low-density amorphous InGaZnO4 (5.53 g/cm³), Zn atom (bonded to 4 O at 1.94 to 2.04 Å) (the 3rd highest in coupling of 3 such), pristine structure from quench run 1
functional: LAK on r2SCAN geometries
remark: such values missed their lab check; a learned potential made the glass
quadrupole coupling C_Q of ⁶⁷Zn: -23.9 MHz